Be3HgTe4 (space group P-43m) (+3% biaxial strain in the (110) plane) was studied in r2SCAN meta-GGA, where its V/N equals 27 Å3/atom.
Within GGA-PBEsol, TaNbNi (space group Ima2) is found to have a bulk modulus K of 221 GPa.
ordered GaAs0.8Sb0.2 (space group Imm2) was studied in GFN1-xTB (tight binding), where its VRH shear modulus G equals 27.89 GPa, its isotropic Young's modulus in the Voigt–Reuss–Hill (VRH) scheme equals 71.72 GPa, its Hill-averaged Poisson ratio equals 0.286, its hardness (Vickers, empirical estimate) equals 4.212 GPa, its vL (polycrystal) equals 4.264 km s⁻¹ and its transverse elastic wave velocity in the polycrystal equals 2.336 km s⁻¹.
Within HSE06 hybrid DFT, CuNi2Pt (space group P4/mmm) is found to have a V/N of 13 Å3/atom.
Within PET-MAD-S 1.6+D3(BJ) (machine-learned potential), ordered ZrS1.5Se0.5 (space group C2/m) is found to have a bulk modulus K of 35 GPa.
InGaSe2 (space group C2/c) was studied in MACE-MPA-0 (machine-learned potential), where its V/N equals 28 Å3/atom.
CNTiV (space group P4/nmm) was studied in HISS+SOC, where its calculated Eg equals 0.0 eV.
Within sX-LDA, IrPtSi2 (space group Pmn21) is found to have a calculated Eg of 0.0 eV.